Computed values

| formula | space group | case | theory | remark | calculated electronic band gap [eV] |
|---|---|---|---|---|---|
| monoclinic Y6ScGaN8 | P2/m | (001)-plane biaxial strain: -3% | DFT-LDA | doubtful: the gap is so narrow that the bands may be crossed or inverted | 0.09 |
| tetragonal V8N | P42/mnm | - | HSE | - | 0.00 |